First-principles data

TASK gives CuHg2GaTe4 (I-4) an orientationally averaged effective hole mass (harmonic average) of 0.088 m_0.

r2SCAN+rVV10 predicts that alpha-La2WO6 (-2.25% biaxial strain in the (001) plane, other dimensions held) (remark: doubtful) has an orientationally averaged effective hole mass (harmonic average) of 2.405 m_0.

r2SCAN+D3(BJ) gives orthorhombic SNF3 (Pnma) an orientationally averaged effective hole mass (harmonic average) of 2.902 m_0.

rev-vdW-DF2 gives cubic PO2 (Im-3) an orientationally averaged effective hole mass (harmonic average) of 3.034 m_0 and a median ħω of optical transitions of 7.266 eV.